Calculations on a 2D slab of In₄SSe₂Te with DFT (PBE) (remark: doubtful: the cell and its end members may not have kept one structure) yield an energy of mixing from In2SeS and In2SeTe as such sheets of -2.655 meV/atom.